Calculated properties

Cs2 La1 O6 Re1 [No. 225] / an optimally tuned hybrid (PBE-based) / optimally tuned short-range exact-exchange fraction: 17.4 % / mean-square spread of the Wannier orbital chosen for optimal tuning: 3.57 Å²